With r²SCAN, we obtain for an In atom (bonded to 5 O; to 6 O without the defect; 2.29 Å from the defect) at an O vacancy holding one H (charge +1; as H on metal; the missing O was bonded to 2 In and 2 Zn; nearest metals Zn at 2.0 Å, In at 2.3 Å, In at 2.3 Å, Zn at 3.0 Å and Zn at 3.1 Å) in a-InGaZnO (In:Ga:Zn = 2:1:3) (remark: not checked against measurements; a learned potential made the glass; without the cell's charged background, about 0.2 eV higher per unit of positive charge; with the core hole its sign may differ) an In 1s XPS binding energy shift (initial-state approximation) referenced to the mean of all In sites in the defect-free film of 0.16 eV and a ΔE_B(In 1s, initial state) with respect to the same site in the defect-free cell of 0.47 eV. Calculations on an O atom (bonded to 2 In and 1 Ga; 2.37 Å from the defect) at an O vacancy holding one H (charge -1; as H on metal; the missing O was bonded to 3 In and 1 Ga; nearest metals Ga at 1.7 Å, In at 2.0 Å, In at 2.4 Å, In at 2.7 Å and In at 2.9 Å) in amorphous In-Ga oxide (In:Ga = 1:1) with HSE06 on r2SCAN geometries (remark: such values missed their lab check; a learned potential made the glass; the structure isn't a minimum in HSE06; it may ionize in a larger cell; metals trap two of the electrons, and in HSE06 such forms are almost never as stable as charge +1) yield a ¹⁷O quadrupolar coupling constant C_Q of 5.42 MHz. With r2SCAN on HSE06 geometries, we obtain for the V(C)-Mg(C) complex in cubic diamond (carbon) (charge -1, spin 3/2, about C2h symmetry, nucleus: C with 4 C at 1.50 to 1.55 Å, 1.5 Å from the atom with the most spin, mean of 4 alike) (remark: the ground state is unsure) a spin density integrated over the atom's Voronoi cell of 0.003 electrons. Calculations on Ag(Al) in corundum (aluminum oxide) (charge +1, spin 1/2, about C1 symmetry, nucleus: Ag with 6 O at 1.96 to 2.12 Å, part of the defect and with the most spin) with DD-PBE0 on HSE06 geometries yield a spin density integrated over the atom's Voronoi cell of 0.342 electrons. With harmonic transition-state theory on optB88-vdW//rev-vdW-DF2, we obtain for the dissociation of SiH3CH3* into SiH2CH3* and H* on the Si-terminated TaSi2(10-12) surface precovered with 11.8 Si atoms/nm² (slab cell with a surface area of 1.53 nm²) (remark: the same calculation in rev-vdW-DF2 missed its lab check on clean surfaces' barriers) a decadic logarithm of the forward rate coefficient in s⁻¹ at 200 °C of 5.6, a decadic logarithm of the forward rate coefficient in s⁻¹ at 300 °C of 6.7, a decadic logarithm of the forward rate coefficient in s⁻¹ at 400 °C of 7.4, a log10 of the reverse rate coefficient in s⁻¹ per surface site at 300 °C, for unit coverages of the reacting species of -2.2 and a log10 of the reaction probability per gas-surface collision at 300 °C of -4.4. Calculations on the reaction AsCl3(g) → AsCl2* + Cl* (dissociative adsorption; AsCl2 goes to the Ge rest atom and Cl to the Ge adatom) at an adatom and the nearest rest atom (bare Ge and bare Ge) on clean Ge(111)-2x2, adatom model (in-plane supercell area 1.66 nm²) with r2SCAN+rVV10 yield a ΔE_ZPE of adsorption, prior to reaction of 0.00 eV and a ΔZPE of reaction (separated reactants → product) of 0.03 eV. Calculations on W dissolved interstitially in amorphous silicon nitride SiN:H with 20% H (q = +2, E_F = E_g/2 above the VBM, average of the lowest-energy sites of all cells) with r2SCAN+rVV10 on r2SCAN geometries (remark: not checked against measurements; the glass is a bond-switching model; the glass settled further in some cells) yield a solution energy referenced to bulk W of 4.29 eV and an E_sol (ref. free W atom) of -4.06 eV. With r²SCAN, we obtain for an O atom (bonded to 2 Ga and 2 Zn; 3.79 Å from the defect) at an O vacancy with one H 3.8 Å away (charge -1; as H on metal; the missing O was bonded to 3 Ga; the metals nearest to the vacant site are Ga at 1.4 Å, In at 2.1 Å, Zn at 2.4 Å, Ga at 3.3 Å and Ga at 3.4 Å) in amorphous In-Ga-Zn oxide (In:Ga:Zn = 1:3:2) (remark: such values missed their lab check; a learned potential made the glass; metals trap two of the electrons, and in HSE06 such forms are almost never as stable as charge +1) a ¹⁷O quadrupolar coupling constant C_Q of -2.36 MHz and an asymmetry η_Q of the quadrupole coupling tensor of 0.58.